Computed values

Pb3CGe2 in Cm; PET-MAD-S 1.6 (machine-learned potential); ΔEf 0.74 eV per atom
SnGe2SiS5 in Cm; DFT (PBE); ΔEf -0.25 eV per atom